DFT results

Formula  Method  Remark  Permeation barrier across the sheet, referenced to the lowest-energy site [eV]
single Ta atom on free-standing ML 1H-MoSe2 with a pair of nearest-neighbour vacant Se columns  rev-vdW-DF2 on r²SCAN+rVV10 geometries  not checked against measurements; leaving the opening costs more; at its deepest site the atom has taken the place of one Mo, which it pushed off  0.76
Ca adatom on free-standing 1H-MoSe2 monolayer with a Mo monovacancy  r²SCAN+rVV10  not checked against measurements; leaving the opening costs more  2.21
Sc adatom on freestanding h-BN (monolayer) with a Stone-Wales bond-rotation defect  RPBE on r²SCAN+rVV10 geometries  not checked against measurements; the highest hop lies on one face, not in the crossing  3.52
one Ti atom on free-standing monolayer 1H-MoSe2 with a vacancy of one Mo and all its six Se neighbours  RPBE on r²SCAN+rVV10 geometries  not checked against measurements; may not be converged; the empty opening is metastable; leaving the opening costs more  0.57